First-principles data

* Sc2Mn2CSi2 (C2/m, #12), no spin: rMS-RPBEl mean density of states in a window of roughly ±0.2 eV centred on EF 0.767 states/eV per atom
* Ti2PtSe6 (C2/m): r2SCAN+D3(BJ) mean density of states in a window of roughly ±0.2 eV centred on EF 0.094 states/eV per atom
* MnFe (Cmmm, #65): r2SCAN meta-GGA (remark: doubtful: it relaxed to a cell whose proportions differ from the given one's by over 8%) mean density of states in a window of roughly ±0.2 eV centred on EF 0.666 states/eV per atom, spin polarisation of the electronic states near the Fermi level -10.36 %, arithmetic mean of the Voigt and Reuss shear moduli 56.50 GPa, Hill-averaged Young's modulus 143.5 GPa, maximum site-projected spin moment 3.534 μ_B, Poisson's ratio from the Hill-averaged bulk and shear moduli 0.270
* Ni2CoCuIn2 (P3m1, #156): TM mean density of states in a window of roughly ±0.2 eV centred on EF 0.547 states/eV per atom, spin polarisation of the electronic states near the Fermi level -16.12 %, maximum site-projected spin moment 1.106 μ_B